DFT results

- MnCoGeSi (#4), ε$_{biax}$ = +2% in the (001) plane: PBEsol mean density of states in a window of roughly ±0.2 eV centred on E$_F$ 0.812 states/eV per atom, spin polarisation of the electronic states near the Fermi level -29.20 %
- chromium manganese boride (CrMnB$_8$) (#10): WC (remark: doubtful: it includes the strain energy of another functional's geometry) ΔE$_f$ -0.37 eV atom⁻¹
- ZnGaAlO4 (Imma), +4.5% biaxial strain in the (100) plane, other dimensions held: PBE0@PBE calculated band gap 4.91 eV
- TaMoIrCo$_5$ intermetallic (#38): PBE distance from iridium to the furthest atom in its first coordination sphere 2.724 Å
- tantalum niobium nitride (TaNbN$_2$) (#7): PBEsol (remark: doubtful) m$_e$* 0.44 m0
- TaZrTi2Si8 (Amm2): PBEsol calculated band gap 0.00 eV
- strontium cobalt oxide (SrCo$_3$O$_4$) (#221): PBEsol maximum site-projected spin moment 2.599 μ_B
- GeSi5N8 (Pm), -1.5% biaxial strain in the (001) plane: revPBE m$_e$* 0.76 m0
- CuAlTe2, sheet: optB88-vdW (remark: doubtful) reciprocal of the direction-averaged inverse hole effective mass 0.400 m0
- iron nickel oxide (FeNi$_2$O$_4$) (#227), ε$_{biax}$ = +0.8% in the (001) plane: PBEsol (remark: doubtful) calculated band gap 0.00 eV
- rock-salt NaBr (Fm-3m), +4.5% biaxial strain in the (001) plane, other dimensions held: PW91 calculated band gap 3.86 eV [measured: unstrained NaBr (NaCl structure, Fm-3m): band gap = 7.5 eV (approximate value)]
- WS2 (P63/mmc), +3% biaxial strain in the (0001) plane, other dimensions held: PBE+D3(BJ) energy difference ΔE with respect to the unstrained lattice 28.18 meV atom⁻¹, ⟨σ$_∥$⟩ (tension positive) 8.130 GPa
- Ga$_2$NP (#156), under uniaxial strain of +0.75% in the [11$\bar{2}$0] direction: PET-OMat-S (machine-learned potential) energy difference ΔE with respect to the unstrained lattice 0.419 meV atom⁻¹, uniaxial normal stress (compression negative) 1.107 GPa
- nickel lead tin oxide (Ni$_2$PbSnO$_7$) (#46): r2SCAN calculated k-mesh bandgap (can be wider than the actual bandgap, values under 0.1 eV given as 0) 0.00 eV
- LiPd2Sn (Fm-3m): r²SCAN+rVV10 mean density of states in a window of roughly ±0.2 eV centred on E$_F$ 0.376 states/eV per atom, Fermi-surface average of v$_F$ 9.194 10⁵ m/s
- pre-perovskite PbTiO3 (I4/m): r2SCAN reciprocal of the direction-averaged inverse hole effective mass 1.194 m0